Calculated properties

| crystal | case | method | remark | result |
|---|---|---|---|---|
| MoCl₅ adsorbed on the clean m-WO₃(001) surface | molecularly adsorbed at 0.92 per nm² | RPBE-D3//r2SCAN+rVV10 | not checked against measurements | binding energy to the surface (negative if bound) -0.92 eV |
| O₂* on Ir(111) at an acac precoverage of 1.9 nm⁻² | 1.61 nm² cell, acac: acetylacetonate | r2SCAN+rVV10//rev-vdW-DF2 | the same calculation in rev-vdW-DF2 missed its lab check on clean surfaces; an adsorbed state may be short-lived | ΔE_ads (negative for stable adsorption) -1.87 eV |
| HfCl₄ adsorption complex on hydroxylated rutile SnO₂(110) (4.7 terminal OH/nm², 4.7 bridging OH/nm²) | molecularly adsorbed at 0.78 per nm² | rev-vdW-DF2//r2SCAN+rVV10 | not checked against measurements; depends on the slab's thickness | binding energy to the surface (negative if bound) -1.42 eV |
| Ru(CH2CHCHCH2)(PhEt) adsorbed on Ru(0001) | PhEt: ethylbenzene | optB88-vdW//rev-vdW-DF2 | the same calculation in rev-vdW-DF2 missed its lab check | ΔE_ads (negative for stable adsorption) -3.26 eV; formation energy with Ru(s), CH₄(g) and H₂(g) as reference states 9.77 eV |